Calculated properties

Ru-doped Σ13 (510)[001] symmetric tilt grain boundary of bcc Mo, dopant on Mo site, 3.95 dopant atoms/nm²
functional: r2SCAN + Landauer transport
remark: this method missed its lab check on pure metals' clean boundaries; may not be converged
change in specific resistance relative to the clean grain boundary: 0.093 fΩ m²
area-normalized resistance: 0.682 fΩ m²
mean electron reflection probability: 45.7 %
Landauer G/A: 0.6707 ×10¹⁵ S/m²